Calculated properties

Formula, Case, Method, Result
"NH2/NH-terminated β-Si3N4(0001) (6.0 NH2 nm⁻², 6.0 NH nm⁻²)", "band of the antisymmetric N-H stretch of weakly hydrogen-bonded NH2 bonded to Hf and Si (one mode per cell) at the reacting site before the step N-HfCl2(NH2)* + NH3 → N-HfCl(NH2)2* + HCl (earlier: HfCl4 binds at N-H and loses Cl as HCl, then NH3 replaces the grafted group's Cl with NH2, releasing HCl), in-plane cell area of 1.5 nm²", DFT (PBEsol), avg. bond length (stretching bonds) 1.023 Å
α-cristobalite SiO2(101) surface with 4.9 single silanol groups per nm², "band of the Si-O stretch of OH bonded to Si (mixed with the bend of OH bonded to Si; motion of the slab's own bonds; 5 modes per cell) at the reacting site before the step O-H* + Ru(EtCp)(dmpd) → O-Ru(EtCp)* + Hdmpd (dmpd = 2,4-dimethylpentadienyl), in-plane cell area of 1.6 nm²", DFT (PBEsol), avg. bond length (stretching bonds) 1.641 Å
clean (0001) surface of ruthenium, "band of the symmetric Ru-C stretch of CH bonded to two C and Ru (mixed with the skeletal bend at CH bonded to two C and Ru; one mode per cell) at the reacting site before the step C5H5* → C5H4* + H* (earlier: Cp is adsorbed alone), in-plane cell area of 1.0 nm²", r2SCAN+rVV10, avg. bond length (stretching bonds) 2.282 Å; longitudinal Cartesian force constant between the bonded atoms 2.1 eV/Å²; share of the assigned vibration in the band 42 %
"hydroxylated α-Al2O3(0001), with 15.3 bridging OH per nm²", "band of the symmetric C-H stretch of CH3 bonded to Si (2 modes per cell) at the reacting site before the step O-H* + O-SiMe2(NMe2)* → (O)2SiMe2* + HNMe2 (earlier: SiMe2(NMe2)2 binds at O-H and loses NMe2 as HNMe2), 1.4 nm² cell", rev-vdW-DF2, avg. bond length (stretching bonds) 1.103 Å